PET-OMAD-S (machine-learned potential) run on cubic Co7Ge6Ti4 (Im-3m), Al dopant on a Ge site, site fraction 1/12 finished: substitution energy = 0.34 eV